Compound; Space group; Method; Remark; Result
rhombohedral SrGaH5; R32; r²SCAN; -; heat of formation -0.28 eV/atom
tetragonal ordered Cs0.5Rb0.5N3; P4/mcc; r²SCAN; -; atomic volume 20.2 Å^3/atom
NaNbB2O6; Cc; r2SCAN+rVV10; -; heat of formation -2.65 eV/atom
orthorhombic Cs3AsO4; Imm2; HSE06; -; computed minimum direct band gap 5.02 eV
Heusler Pd2HfAl; Fm-3m; r2SCAN+rVV10; -; atomic volume 16.1 Å^3/atom
tetragonal SnClF; P4/nmm; r2SCAN+rVV10; -; magnetization M 0.00 μ_B/atom
TaTe2; R3m; r2SCAN+rVV10; -; magnetization M 0.00 μ_B/atom
LiCuSnSe3; Cm; HSE06; -; atomic volume 24.6 Å^3/atom
hexagonal Ta3SeI7; P63mc; rev-vdW-DF2; -; "ρ 7.42 g cm⁻³; energy relative to the most stable decomposition products -20 meV per atom"
Mg3GaN; Pm-3m; isotropic Eliashberg theory in PBEsol; -; superconducting critical temperature T_c from the isotropic Eliashberg equations 0.0 K
trigonal NaRe3O9; P-3m1; r²SCAN; -; "ρ 7.46 g cm⁻³; energy relative to the most stable decomposition products 13 meV per atom; atomisation energy per atom 5.61 eV/atom; DOS(E_F) 0.24 per eV per atom"
orthorhombic Gd3NF6; Imm2; r²SCAN; the magnetic order is undecided; "largest atom-resolved magnetic moment 6.86 μ_B; volume magnetization μ_0M 0.62 T; energy of the lowest non-ferromagnetic order relative to the ferromagnetic state -1 meV per magnetic atom"
cubic RaAu; Fm-3m; r²SCAN; -; "ρ 8.86 g cm⁻³; atomisation energy per atom 3.15 eV/atom; DOS(E_F) 0.558 per eV per atom"
cubic K8Li6Be6GeF30; Pm-3; r2SCAN+rVV10; -; "ρ 2.16 g cm⁻³; energy relative to the most stable decomposition products 23 meV per atom; atomisation energy per atom 4.68 eV/atom"
rhombohedral W2PSe4Cl3; R3; r2SCAN+rVV10; -; atomic volume 24.6 Å^3/atom
tetragonal CuBeSe2; P-4m2; phonons alone in PBEsol, at 300 K; -; electron MFP at 300 K 6.3 nm